First-principles data

r²SCAN run on MgSc4Al6O16 [Cm], neutral O vacancy finished: net magnetic moment of the vacancy supercell relative to the pristine supercell = 0.00 Bohr magnetons